{"formula": "trigonal ZrNbC", "sg": "P-3m1, no. 164", "case": "external pressure of 5 GPa", "xc": "r²SCAN-L", "density of states within about 0.4 eV of the Fermi energy [states/eV per atom]": 0.697}
{"formula": "tetragonal Fe4PdPtB4", "sg": "P4/m, no. 83", "case": "non-spin-polarized", "xc": "PBEsol+SOC", "density of states within about 0.4 eV of the Fermi energy [states/eV per atom]": 1.161, "ΔE relative to the FM-initialized calculation [meV per Fe atom]": 154.4}